ScZrP2 (space group R-3m); MACE-MPA-0 (machine-learned potential); incompressibility 109 GPa
Ta3Rh5 (space group Cmmm); MACE-MPA-0 (machine-learned potential); incompressibility 241 GPa
AgBrCl (space group P21/m); GFN1-xTB (tight binding) (remark: doubtful: it relaxed to a cell whose proportions differ from the given one's by over 8%); incompressibility 27 GPa
Sr2ScNbO6 (space group C2/m); MACE-MPA-0 (machine-learned potential); incompressibility 143 GPa
TaNbRu4Pt2 (space group I4/mmm); DFT (PBEsol); incompressibility 305 GPa
Li2AgPO4 (space group I-42m); PET-MAD-S 1.6 (machine-learned potential); incompressibility 74 GPa